Crystal, Symmetry, System, Theory, Result
cubic BAs(110) surface, No. 216, -, DFT-r2SCAN, surface energy 1.60 J/m2
Nb3Cu2Tl2, No. 129, -, DFT-r2SCAN, magnetization M 0.00 μB per atom
Ti2V2Mn3Co, R-3m, (01-15) surface, DFT-r2SCAN, surface energy 2.30 J/m2
GdBi11Ge12Te36, C2, -, DFT-HSE06, calculated electronic band gap 0.92 eV
NaCr4Ru(CO)20(C2HNF2)3(CN)F2, No. 1, -, r2SCAN+rVV10, average volume per atom 13.5 Å³/atom
Ru2GeSi, Fm-3m, -, DFT-r2SCAN, Wulff-averaged surface energy 1.46 J/m2; fractional area of the dominant set of symmetry-equivalent faces on the Wulff polyhedron 93 %; ECS flatness 1; elongation of the Wulff polyhedron 1; Wulff crystal sphericity 0.92; formation energy of a 5-nanometer particle -0.252 eV atom⁻¹
CsCa2Cu9As5, P-6m2, -, DFT-r2SCAN, enthalpy of formation -0.43 eV atom⁻¹
spinel MgRh2O4, No. 227, spin-unpolarized, DFT-r2SCAN, K0 188 GPa